Simulation summary

MnPd3Cu4 in No. 139 | DFT (r2SCAN) | maximum ρλ over the transport axes 15.5 ×10⁻¹⁶ Ω m²
CH4N6 in No. 14 | r²SCAN+rVV10 | bulk modulus B0 20 GPa
C18H18SiSn in No. 2 | r²SCAN+rVV10 | minimum C–H interatomic distance 1.08 Å | shortest C–C bond length 1.39 Å | minimum Si–H interatomic distance 1.48 Å | minimum Sn–C interatomic distance 2.15 Å
CaRu2Zn2C in P4/mmm | DFT (r2SCAN) | R at λ = 450 nm 48 % | R at λ = 550 nm 45 % | R at λ = 633 nm 43 % | R at λ = 650 nm 41 %
BSeF in P3m1 | r²SCAN+rVV10 | average Bader charge of B 1.42 e | average Bader charge of Se -0.55 e | average Bader charge of F -0.87 e
In4Sb3P in No. 25 | r²SCAN+rVV10 | minimum In–P interatomic distance 2.57 Å | minimum In–Sb interatomic distance 2.79 Å
AuZn2Ga in No. 11 | DFT (r2SCAN) | occupation n_5d per Au atom 9.7 | band center ε_5d − EF of occupied Au states -5.41 eV | occupation n_3d per Zn atom 10 | band center ε_3d − EF of occupied Zn states -7.65 eV | occupation n_4s per Ga atom 1.5 | band center ε_4s − EF of occupied Ga states -6.39 eV
LiTaF6 in No. 225 | DFT (r2SCAN) | occupation n_5d per Ta atom 2.0 | occupied Ta 5d band center relative to the valence band maximum -2.82 eV | occupation n_2p per F atom 5.5 | occupied F 2p band center relative to the valence band maximum -1.40 eV
RhPtB in Fdd2 | DFT (r2SCAN) | N(EF) 0.47 per eV per atom
C6H8N6O4 in No. 2 | r²SCAN+rVV10 | occupation n_2p per N atom 3.2 | occupied N 2p band center relative to the valence band maximum -5.81 eV
BaInGa2Sn in No. 44 | DFT (r2SCAN) | maximum ρλ over the transport axes 104 ×10⁻¹⁶ Ω m²
SrAuF4 in I4/mcm | DFT (r2SCAN) | CBM effective mass 43.00 mₑ
pyrochlore Dy2Ru2O7 | DFT (r2SCAN) | θCW without 4f moments -449 K
Th(SO4)(TeO3) in No. 14 | r²SCAN+rVV10 | bulk modulus B0 57 GPa
RbEuMo2O8 in No. 126 | DFT (r2SCAN) | ab-plane effective electron mass 5.8 mₑ | electron effective mass along c 4.2 mₑ
NaSrTlSn in No. 216 | DFT (r2SCAN) | E_f -0.4 eV/atom